Computed values

Compound & Space group & Case & Method & Result & experiment \\
\hline
Ti2SiC & No. 123 & uniaxial strain ∥ [100]: -0.5% & HSE & lowest zone-centre optic mode frequency (negative when imaginary) -75.90 1/cm & - \\
Ra3SrTe4 & Cmmm & - & GGA-PBEsol & lowest zone-centre optic mode frequency (negative when imaginary) 34.56 1/cm; average electronic part of the relative permittivity 6.059; direction-averaged n(0) 2.462 & - \\
CuAlTe2 & No. 160 & uniaxial strain ∥ [1-100]: +4.5% & PET-OMAD-S (machine-learned potential) & lowest zone-centre optic mode frequency (negative when imaginary) 36.56 1/cm & - \\
NbPd & No. 51 & - & HSE & lowest zone-centre optic mode frequency (negative when imaginary) 45.30 1/cm & - \\
CaZr2Co2 & No. 139 & - & GGA-PBEsol & lowest zone-centre optic mode frequency (negative when imaginary) 118.5 1/cm & - \\
ordered GaAs0.25Sb0.75 & No. 160 & - & MACE-MPA-0 (machine-learned potential) & lowest zone-centre optic mode frequency (negative when imaginary) 37.09 1/cm & - \\
Al2Ga3BP6 & No. 25 & - & PET-MAD-S 1.6 (machine-learned potential) & lowest zone-centre optic mode frequency (negative when imaginary) 76.63 1/cm & - \\
ScHfAuZn & P4mm & - & PET-OMAD-S (machine-learned potential) & lowest zone-centre optic mode frequency (negative when imaginary) 85.80 1/cm & - \\
Al4CO4 & No. 36 & uniaxial strain ∥ [010]: +2% & GGA-PBEsol & lowest zone-centre optic mode frequency (negative when imaginary) 147.9 1/cm; average electronic part of the relative permittivity 3.349; direction-averaged n(0) 1.830 & unstrained Al4CO4 (orthorhombic): refractive index 2.01 (at 589 nm, greatest principal value) \\
ordered Mg0.75Hg0.25S0.75Se0.25 & No. 8 & - & r²SCAN & lowest zone-centre optic mode frequency (negative when imaginary) 34.92 1/cm & - \\
ordered Mg0.4Zn0.6 & No. 166 & - & GGA-PBEsol & lowest zone-centre optic mode frequency (negative when imaginary) 57.94 1/cm & - \\
β-BeO & - & uniaxial strain ∥ [110]: -1% & PET-MAD-S 1.6 (machine-learned potential) & lowest zone-centre optic mode frequency (negative when imaginary) 176.8 1/cm & - \\